DFT results

- PbSi4C5 [#82]: PBE+D3(BJ) hole mass (harmonic mean over directions) 0.493 m_e